{"compound": "amorphous oxide with a metal composition of In:Ga:Zn = 4:1:1", "system": "O atom (neighbours Zn at 2.02 Å (which has 5 O), Zn at 2.03 Å (5 O), In at 2.11 Å (5 O), In at 2.26 Å (6 O)), defect-free, melt-quenched sample 7, broadened by 1 eV, energy scale aligned to the experimental peak of ZnO", "method": "LAK with a full core hole on r2SCAN geometries", "remark": "not checked against measurements; a learned potential made the glass", "O K-edge XAS peak cross-section (1st of 3 peaks) [Mb]": 1.00, "O K-edge XANES peak height (absolute cross section, 2nd of 3 peaks) [Mb]": 0.74, "σ_peak (O K-edge XAS, peak 3 of 3) [Mb]": 0.72}